DFT results

Within r2SCAN meta-GGA, C$_7$H$_7$NO$_3$ (space group P$\bar{1}$) is found to have a r2SCAN E$_g$ w/o SOC of 2.19 eV. the La-Mg-Co compound La$_2$Mg$_2$Co (space group P4/mmm) was studied in r2SCAN meta-GGA, where its interband part of Im ε(ω) at a photon energy of 3 eV equals 11 and its interband part of Im ε(ω) at a photon energy of 5 eV equals 4.9.